According to r2SCAN, K2Mg(SeO4)2·6H2O (space group P21/c) has an absolute value of the nuclear quadrupole coupling constant of magnesium of 5.62 MHz, a highest Mg NQR frequency of 1.67 MHz, a main component V_zz of the EFG tensor at Se of -1.71 ×10²¹ V/m² and a η of the EFG at Se of 0.63. At the r2SCAN+rVV10 level, CuInHfTe2Se (space group Cmcm) shows an absolute value of the nuclear quadrupole coupling constant of indium of 45.8 MHz, a highest In NQR frequency of 7.63 MHz, a main component V_zz of the EFG tensor at Hf of -8.01 ×10²¹ V/m², a η of the EFG at Hf of 0.09, an absolute value of the nuclear quadrupole coupling constant of hafnium of 653 MHz and a highest Hf NQR frequency of 140 MHz. According to r2SCAN, CrNi14Zn (space group P4/mmm) has an absolute value of the nuclear quadrupole coupling constant of zinc of 0.330 MHz and a highest Zn NQR frequency of 0.099 MHz. At the r2SCAN level, V3Cr2Ga (space group P4/mmm) shows an absolute value of the nuclear quadrupole coupling constant of gallium of 18.0 MHz and a highest Ga NQR frequency of 9.00 MHz. At the r2SCAN+rVV10 level, Rb2NaTl3Br6 (space group C2/m) shows an absolute value of the nuclear quadrupole coupling constant of sodium of 0.878 MHz and a highest Na NQR frequency of 0.450 MHz. At the r2SCAN+rVV10 level, KPd2Bi2 (space group C2/m) shows an absolute value of the nuclear quadrupole coupling constant of palladium of 76.5 MHz, a highest Pd NQR frequency of 20.3 MHz, a main component V_zz of the EFG tensor at Bi of 46.2 ×10²¹ V/m², a η of the EFG at Bi of 0.12, an absolute value of the nuclear quadrupole coupling constant of bismuth of 472 MHz and a highest Bi NQR frequency of 78.6 MHz. According to r2SCAN, Ba2PdRuO6 (space group I4/m) has an absolute value of the nuclear quadrupole coupling constant of ruthenium of 53.5 MHz and a highest Ru NQR frequency of 16.0 MHz. According to r2SCAN, Sc4RuPd (space group P4/mmm) has an absolute value of the nuclear quadrupole coupling constant of palladium of 37.3 MHz and a highest Pd NQR frequency of 11.2 MHz. According to r2SCAN, Sc2ZrAl (space group I4/mmm) has an absolute value of the nuclear quadrupole coupling constant of zirconium of 1.94 MHz, a highest Zr NQR frequency of 0.583 MHz, a main component V_zz of the EFG tensor at Al of 1.48 ×10²¹ V/m², a η of the EFG at Al of 0.00, an absolute value of the nuclear quadrupole coupling constant of aluminum of 5.24 MHz and a highest Al NQR frequency of 1.57 MHz. At the r2SCAN level, Hf2V3Mn (space group R-3m) shows an absolute value of the nuclear quadrupole coupling constant of vanadium of 1.11 MHz, a highest V NQR frequency of 0.235 MHz, a main component V_zz of the EFG tensor at Mn of -1.15 ×10²¹ V/m², a η of the EFG at Mn of 0.00, an absolute value of the nuclear quadrupole coupling constant of manganese of 9.16 MHz and a highest Mn NQR frequency of 2.75 MHz. At the r2SCAN level, LiZnF3 (space group R3c) shows an absolute value of the nuclear quadrupole coupling constant of zinc of 2.83 MHz, a highest Zn NQR frequency of 0.850 MHz, a main component V_zz of the EFG tensor at F of 6.77 ×10²¹ V/m² and a η of the EFG at F of 0.37. At the r2SCAN level, ZnIn2Sn (space group P4/mmm) shows an absolute value of the nuclear quadrupole coupling constant of indium of 126 MHz, a highest In NQR frequency of 21.0 MHz, a main component V_zz of the EFG tensor at Sn of 5.13 ×10²¹ V/m² and a η of the EFG at Sn of 0.00. According to r2SCAN+U, GaTaVO6 (space group P42nm) has an absolute value of the nuclear quadrupole coupling constant of tantalum of 1280 MHz, a highest Ta NQR frequency of 274 MHz, a main component V_zz of the EFG tensor at V of 7.45 ×10²¹ V/m², a η of the EFG at V of 0.03, an absolute value of the nuclear quadrupole coupling constant of vanadium of 9.36 MHz and a highest V NQR frequency of 2.01 MHz. At the r2SCAN level, SrPdGe (space group P21/c) shows an absolute value of the nuclear quadrupole coupling constant of palladium of 163 MHz, a highest Pd NQR frequency of 47.6 MHz, a main component V_zz of the EFG tensor at Ge of 8.35 ×10²¹ V/m², a η of the EFG at Ge of 0.86, an absolute value of the nuclear quadrupole coupling constant of germanium of 39.6 MHz and a highest Ge NQR frequency of 6.18 MHz. According to r2SCAN, Gd2Sc2Ge2O (space group I4/mmm) has an absolute value of the nuclear quadrupole coupling constant of scandium of 19.8 MHz, a highest Sc NQR frequency of 4.24 MHz, a main component V_zz of the EFG tensor at Ge of -0.51 ×10²¹ V/m², a η of the EFG at Ge of 0.00, an absolute value of the nuclear quadrupole coupling constant of germanium of 2.41 MHz and a highest Ge NQR frequency of 0.402 MHz. At the r2SCAN+rVV10 level, CsK2LiBr4 (space group Cmcm) shows an absolute value of the nuclear quadrupole coupling constant of potassium of 0.596 MHz, a highest K NQR frequency of 0.309 MHz, a main component V_zz of the EFG tensor at Li of -0.03 ×10²¹ V/m², a η of the EFG at Li of 0.44, an absolute value of the nuclear quadrupole coupling constant of lithium of 0.029 MHz and a highest Li NQR frequency of 0.015 MHz. According to r2SCAN+rVV10, Rb2CrAs2 (space group Ibam) has an absolute value of the nuclear quadrupole coupling constant of chromium of 12.6 MHz, a highest Cr NQR frequency of 6.28 MHz, a main component V_zz of the EFG tensor at As of 9.47 ×10²¹ V/m², a η of the EFG at As of 0.40, an absolute value of the nuclear quadrupole coupling constant of arsenic of 71.2 MHz and a highest As NQR frequency of 36.6 MHz. At the r2SCAN level, MgIn2F4 (space group C2/c) shows an absolute value of the nuclear quadrupole coupling constant of indium of 163 MHz and a highest In NQR frequency of 26.7 MHz. According to r2SCAN, CuAu9In2 (space group P4/mmm) has an absolute value of the nuclear quadrupole coupling constant of indium of 6.34 MHz and a highest In NQR frequency of 1.06 MHz. At the r2SCAN level, KCuO (space group I4/mmm) shows an absolute value of the nuclear quadrupole coupling constant of copper of 48.5 MHz, a highest Cu NQR frequency of 24.3 MHz, a main component V_zz of the EFG tensor at O of -5.81 ×10²¹ V/m², a η of the EFG at O of 0.16, an absolute value of the nuclear quadrupole coupling constant of oxygen of 3.59 MHz and a highest O NQR frequency of 1.07 MHz. At the r2SCAN level, Li2SrSnO4 (space group I-42m) shows an absolute value of the nuclear quadrupole coupling constant of strontium of 8.67 MHz, a highest Sr NQR frequency of 1.44 MHz, a main component V_zz of the EFG tensor at Sn of -0.26 ×10²¹ V/m², a η of the EFG at Sn of 0.00, a main component V_zz of the EFG tensor at O of 7.99 ×10²¹ V/m² and a η of the EFG at O of 0.06. According to r2SCAN, SrZn2GaAl (space group Imm2) has an absolute value of the nuclear quadrupole coupling constant of gallium of 7.18 MHz, a highest Ga NQR frequency of 3.67 MHz, a main component V_zz of the EFG tensor at Al of -1.38 ×10²¹ V/m², a η of the EFG at Al of 0.33, an absolute value of the nuclear quadrupole coupling constant of aluminum of 4.90 MHz and a highest Al NQR frequency of 1.44 MHz. According to r2SCAN, CaEu2SbO6 (space group P21/c) has an absolute value of the nuclear quadrupole coupling constant of antimony of 27.8 MHz and a highest Sb NQR frequency of 7.75 MHz. At the r2SCAN level, LaCo2Ga5 (space group Immm) shows an absolute value of the nuclear quadrupole coupling constant of cobalt of 9.64 MHz and a highest Co NQR frequency of 1.93 MHz. At the r2SCAN+rVV10 level, Ba2MgCu2 (space group R-3m) shows an absolute value of the nuclear quadrupole coupling constant of magnesium of 11.9 MHz, a highest Mg NQR frequency of 3.56 MHz, a main component V_zz of the EFG tensor at Cu of 5.27 ×10²¹ V/m², a η of the EFG at Cu of 0.00, an absolute value of the nuclear quadrupole coupling constant of copper of 28.0 MHz and a highest Cu NQR frequency of 14.0 MHz. According to r2SCAN, Sr3Al2HfO8 (space group P-3m1) has an absolute value of the nuclear quadrupole coupling constant of hafnium of 720 MHz and a highest Hf NQR frequency of 154 MHz. According to r2SCAN+rVV10, K2MnTe2 (space group Ibam) has an absolute value of the nuclear quadrupole coupling constant of manganese of 6.22 MHz, a highest Mn NQR frequency of 1.80 MHz, a main component V_zz of the EFG tensor at Te of -10.6 ×10²¹ V/m² and a η of the EFG at Te of 0.37. At the r2SCAN level, CaZr2Ni9 (space group R-3m) shows an absolute value of the nuclear quadrupole coupling constant of zirconium of 12.6 MHz and a highest Zr NQR frequency of 3.77 MHz. At the r2SCAN level, CoRh6Ga (space group C2/m) shows an absolute value of the nuclear quadrupole coupling constant of gallium of 2.87 MHz and a highest Ga NQR frequency of 1.50 MHz. According to r2SCAN, CaIrCuSi2 (space group I-4m2) has an absolute value of the nuclear quadrupole coupling constant of copper of 12.8 MHz, a highest Cu NQR frequency of 6.40 MHz, a main component V_zz of the EFG tensor at Si of -2.09 ×10²¹ V/m² and a η of the EFG at Si of 0.02. According to r2SCAN, CaRu2C2 (space group I4/mmm) has an absolute value of the nuclear quadrupole coupling constant of ruthenium of 132 MHz, a highest Ru NQR frequency of 39.5 MHz, a main component V_zz of the EFG tensor at C of 1.62 ×10²¹ V/m² and a η of the EFG at C of 0.00. According to r2SCAN, SrInSn (space group P-6m2) has an absolute value of the nuclear quadrupole coupling constant of indium of 25.6 MHz, a highest In NQR frequency of 4.27 MHz, a main component V_zz of the EFG tensor at Sn of -12.1 ×10²¹ V/m² and a η of the EFG at Sn of 0.00.